Simulation summary

| compound | system | functional | remark | adsorption energy E_ads (negative = exothermic) [eV] |
|---|---|---|---|---|
| Mo(C6H6)2 on am-SiO2 with a surface OH concentration of 4.1×10¹⁴ cm⁻² | associative (non-dissociative) adsorption at 0.69 nm⁻² | r2SCAN+rVV10 | this method missed its lab check; one small patch, and a learned potential made the glass; the surface is metastable, as it has a lower form | -1.07 |